Calculated properties

[vdW-DF3-opt1] L12 TaCo3 (remark: without LO-TO splitting): top zone-centre optical mode = 269 cm⁻¹
[HSE] Ag2CdSiSSe3 (Cm), +2% isotropic strain within the (001) plane (remark: without LO-TO splitting): top zone-centre optical mode = 472 cm⁻¹
[r²SCAN] Cs3Ag2I (P4/mmm) (remark: without LO-TO splitting): top zone-centre optical mode = 71 cm⁻¹
[HSE] Cs3RbAg2P2 (Pm) (remark: without LO-TO splitting): top zone-centre optical mode = 278 cm⁻¹
[PET-MAD-S 1.6 (machine-learned potential)] TiRu2P2 (I4/mmm) (remark: without LO-TO splitting): top zone-centre optical mode = 587 cm⁻¹
[GGA-PBEsol] mercury(II) fluoride (HgF2) (Pnma), uniaxial [100] strain of +3%, laterally clamped (remark: without LO-TO splitting): top zone-centre optical mode = 356 cm⁻¹
[r²SCAN] CsKAu2F8 (Imm2) (remark: without LO-TO splitting): top zone-centre optical mode = 595 cm⁻¹
[GFN1-xTB (tight binding)] WMo3S8 (P-6m2), applied [1-100]–[0001] shear of +3.38% (remark: doubtful: it relaxed to a cell whose proportions differ from the given one's by over 8%; without LO-TO splitting): top zone-centre optical mode = 443 cm⁻¹
[LDA] Zr3S5Se (R3) (remark: without LO-TO splitting): top zone-centre optical mode = 328 cm⁻¹
[rVV10] K4SSe (C2/m) (remark: without LO-TO splitting): top zone-centre optical mode = 198 cm⁻¹
[r2SCAN+D3(BJ)] pseudobrookite-type aluminium titanate (remark: without LO-TO splitting): top zone-centre optical mode = 904 cm⁻¹
[rVV10] PbCl4 (C2/c), at 3 GPa (remark: without LO-TO splitting): top zone-centre optical mode = 319 cm⁻¹
[r²SCAN] Hf2Ti3Mn (R-3m) (remark: without LO-TO splitting): top zone-centre optical mode = 262 cm⁻¹
[BEEF-vdW] PdAlO2 (R-3m) (remark: without LO-TO splitting): top zone-centre optical mode = 721 cm⁻¹
[r²SCAN] Tl3VO4 (Imm2) (remark: without LO-TO splitting): top zone-centre optical mode = 833 cm⁻¹
[GGA-PBEsol] LiTiRuBi (F-43m) (remark: without LO-TO splitting): top zone-centre optical mode = 383 cm⁻¹
[r²SCAN] Ge2BiSbSe5 (Cm), -0.5% uniaxial strain along [100] (remark: without LO-TO splitting): top zone-centre optical mode = 207 cm⁻¹
[PET-OMat-S (machine-learned potential)] MoPt4 (I4/m), -1% isotropic strain within the (001) plane (remark: without LO-TO splitting): top zone-centre optical mode = 171 cm⁻¹
[PET-MAD-S 1.6 (machine-learned potential)] Li3BiS4 (I-42m) (remark: without LO-TO splitting): top zone-centre optical mode = 382 cm⁻¹
[r²SCAN] GaAl3As3Sb (P3m1) (remark: without LO-TO splitting): top zone-centre optical mode = 377 cm⁻¹
[GGA-PBEsol] MgCd3Zn2Se6 (P3m1), +2.4% isotropic strain within the (11-20) plane (remark: without LO-TO splitting): top zone-centre optical mode = 295 cm⁻¹
[GGA-PBEsol] ScGaAlN3 (Imm2), -0.75% uniaxial strain along [010] (remark: without LO-TO splitting): top zone-centre optical mode = 630 cm⁻¹
[GGA-PBEsol] AuAsS (Pnma) (remark: without LO-TO splitting): top zone-centre optical mode = 348 cm⁻¹
[r²SCAN] Ti2Ni2GeSi (R3m), cell parameters taken from Ti2Pt2GeSi (remark: without LO-TO splitting): top zone-centre optical mode = 277 cm⁻¹
[r²SCAN] La3YIn4S12 (Pm) (remark: without LO-TO splitting): top zone-centre optical mode = 326 cm⁻¹
[r²SCAN] Si2CGe (P-4m2), -0.5% strain applied along the [100] axis (remark: without LO-TO splitting): top zone-centre optical mode = 665 cm⁻¹
[HSE] MgSc2In (Pmmm) (remark: without LO-TO splitting): top zone-centre optical mode = 254 cm⁻¹
[PET-OMat-S (machine-learned potential)] Rh2ZnIn (P4/mmm) (remark: without LO-TO splitting): top zone-centre optical mode = 196 cm⁻¹
[PET-OMAD-S (machine-learned potential)] magnesium boron nitride (Mg3BN3) (P4/mmm), +2% strain applied along the [001] axis (remark: without LO-TO splitting): top zone-centre optical mode = 1721 cm⁻¹
[rVV10] Se5S3 (P1), at 4 GPa (remark: without LO-TO splitting): top zone-centre optical mode = 381 cm⁻¹
[LDA] zirconium(IV) chloride (ZrCl4) (I-42m) (remark: without LO-TO splitting): top zone-centre optical mode = 418 cm⁻¹
[SevenNet-l3i5+D3(BJ) (machine-learned potential)] calcium indate (CaIn2O4) (Fd-3m) (remark: without LO-TO splitting): top zone-centre optical mode = 576 cm⁻¹